Task: estimate the DFT-PBEsol result for tetragonal ZrO2 (P42/nmc) (εxx = εyy = -1% referred to the polar phase's (001) plane, this phase's own lowest-energy orientation) (remark: not checked against measurements).
Answer: shortest cell edge in the pseudocubic setting 5.000 Å, pseudocubic lattice parameter bpc, with apc ≤ bpc ≤ cpc 5.085 Å and maximum pseudocubic lattice parameter 5.204 Å

Q: What does r2SCAN+rVV10 give for Ba-doped tetragonal (P42/nmc) HfO2 with Ba on 3.12% of cation sites and compensating vacancies on 1.56% of O sites (in-plane lattice fixed to the polar phase's (111) plane at -2% biaxial strain, most stable orientation of this phase, one Hf31BaO63 special quasirandom structure) (remark: not checked against measurements; the tetragonal cell is distorted, and is tetragonal only on average)?
A: The shortest cell edge in the pseudocubic setting is 5.076 Å, the pseudocubic lattice parameter bpc, with apc ≤ bpc ≤ cpc is 5.091 Å and the maximum pseudocubic lattice parameter is 5.123 Å.

Task: estimate the DFT (LDA) result for Co-doped tetragonal (P42/nmc) Hf0.5Zr0.5O2 with Co on 6.25% of cation sites and compensating vacancies on 3.12% of O sites (fully relaxed, single Hf15Zr15Co2O62 SQS) (remark: not checked against measurements).
Answer: shortest cell edge in the pseudocubic setting 5.015 Å, pseudocubic lattice parameter bpc, with apc ≤ bpc ≤ cpc 5.020 Å and maximum pseudocubic lattice parameter 5.083 Å

Task: estimate the DFT-r2SCAN result for B-doped tetragonal (P42/nmc) ZrO2 with B on 6.25% of cation sites and compensating vacancies on 1.56% of O sites (fully relaxed, single Zr30B2O63 SQS) (remark: not checked against measurements; the tetragonal cell is distorted, and is tetragonal only on average).
Answer: shortest cell edge in the pseudocubic setting 5.107 Å, pseudocubic lattice parameter bpc, with apc ≤ bpc ≤ cpc 5.107 Å and maximum pseudocubic lattice parameter 5.190 Å

Task: estimate the r2SCAN+rVV10 result for Co-doped monoclinic HfO2 (P21/c) with Co on 9.38% of cation sites and charge-compensating vacancies on 4.69% of O sites (fully relaxed, single Hf29Co3O61 SQS) (remark: not checked against measurements).
Answer: shortest cell edge in the pseudocubic setting 5.107 Å, pseudocubic lattice parameter bpc, with apc ≤ bpc ≤ cpc 5.121 Å and maximum pseudocubic lattice parameter 5.274 Å

Task: estimate the r2SCAN+rVV10 result for antipolar orthorhombic (Pbca) HfO2 with La on 6.25% of the cation sites, Gd on 6.25% of the cation sites and compensating vacancies on 3.12% of the O sites (stress-free, one quasi-random Hf28La2Gd2O62 cell) (remark: not checked against measurements).
Answer: shortest cell edge in the pseudocubic setting 5.106 Å, pseudocubic lattice parameter bpc, with apc ≤ bpc ≤ cpc 5.118 Å and maximum pseudocubic lattice parameter 5.235 Å

Task: estimate the DFT-r2SCAN result for calcium-doped HfO2 in the polar Pca2_1 phase, Ca on 3.12% of cation sites with compensating V_O on 1.56% of O sites (in-plane lattice fixed to the polar phase's (001) plane at +3% biaxial strain, most stable orientation of this phase, one Hf31CaO63 special quasirandom structure) (remark: not checked against measurements).
Answer: shortest cell edge in the pseudocubic setting 4.962 Å, pseudocubic lattice parameter bpc, with apc ≤ bpc ≤ cpc 5.185 Å and maximum pseudocubic lattice parameter 5.409 Å

Q: What does DFT-r2SCAN give for tetragonal (P42/nmc) ZrO2 with Ti on 6.25% of the cation sites (clamped to the polar phase's (001) plane at -1% biaxial strain, in its own lowest orientation, one quasi-random Zr30Ti2O64 cell) (remark: not checked against measurements)?
A: The shortest cell edge in the pseudocubic setting is 5.002 Å, the pseudocubic lattice parameter bpc, with apc ≤ bpc ≤ cpc is 5.108 Å and the maximum pseudocubic lattice parameter is 5.235 Å.

Q: What does DFT (LDA) give for tetragonal (P42/nmc) Hf0.5Zr0.5O2 with Sr on 6.25% of the cation sites and compensating vacancies on 3.12% of the O sites (stress-free, one quasi-random Hf15Zr15Sr2O62 cell) (remark: not checked against measurements; the tetragonal cell is distorted, and is tetragonal only on average)?
A: The shortest cell edge in the pseudocubic setting is 5.060 Å, the pseudocubic lattice parameter bpc, with apc ≤ bpc ≤ cpc is 5.072 Å and the maximum pseudocubic lattice parameter is 5.110 Å.

Q: What does DFT-PBEsol give for O-deficient Sn-doped monoclinic HfO2 (P21/c), 3.12% of cations replaced by Sn and 1.56% of O sites vacant without charge compensation (fully relaxed, single Hf31SnO63 SQS) (remark: not checked against measurements)?
A: The shortest cell edge in the pseudocubic setting is 5.085 Å, the pseudocubic lattice parameter bpc, with apc ≤ bpc ≤ cpc is 5.186 Å and the maximum pseudocubic lattice parameter is 5.269 Å.

Q: What does DFT-PBEsol give for Sc-doped monoclinic Hf0.5Zr0.5O2 (P21/c) with Sc on 6.25% of cation sites and charge-compensating vacancies on 1.56% of O sites (in-plane lattice fixed to the polar phase's (111) plane at -2% biaxial strain, most stable orientation of this phase, one Hf15Zr15Sc2O63 special quasirandom structure) (remark: not checked against measurements; the monoclinic phase is strongly distorted)?
A: The shortest cell edge in the pseudocubic setting is 5.044 Å, the pseudocubic lattice parameter bpc, with apc ≤ bpc ≤ cpc is 5.140 Å and the maximum pseudocubic lattice parameter is 5.322 Å.

Task: estimate the DFT-r2SCAN result for the tetragonal (P42/nmc) phase of HfO2 with cation-site Ta on 6.25% of cation sites and anion-site N on 3.12% of anion sites (fully relaxed, single Hf30Ta2O62N2 SQS) (remark: not checked against measurements; the tetragonal cell is distorted, and is tetragonal only on average).
Answer: shortest cell edge in the pseudocubic setting 5.063 Å, pseudocubic lattice parameter bpc, with apc ≤ bpc ≤ cpc 5.091 Å and maximum pseudocubic lattice parameter 5.240 Å